Calculated properties

HgIn2As2Br2 (#5), +3.38% [001]/[010] shear strain; PW91; calculated smallest direct gap 1.107 eV
WC-type NbN; DFT (LDA); lowest optical phonon at the zone centre (negative if imaginary) 540.8 cm⁻¹
Pt3Hg intermetallic (#221), +1.6% isotropic strain within the (111) plane; DFT-PBEsol; density of states within about 0.2 eV of the Fermi level 0.970 states/eV per atom; mean Fermi velocity 3.899 10⁵ m/s; energy relative to the unstrained cell 4.606 meV/atom; mean in-plane stress, positive in tension 3.021 GPa
Mg2Co intermetallic (#180); DFT-PBEsol; magnetic moment 0.3 μB/atom
CuGeO2, isolated sheet; revPBE; calculated band gap 0.0 eV
In6MoO12 (indium molybdenum oxide) (#148); DFT-PBEsol; formation energy -1.7 eV/atom
Cs5RbBr6 (cesium rubidium bromide) (#10); hybrid DFT (HSE06); calculated band gap 5.3 eV
YAu2P2 (yttrium gold phosphide) (#139), fixed YNi2P2 cell; DFT-PBE; resistivity times mean free path, ρλ (along c) 6.862 10⁻¹⁶ Ω m²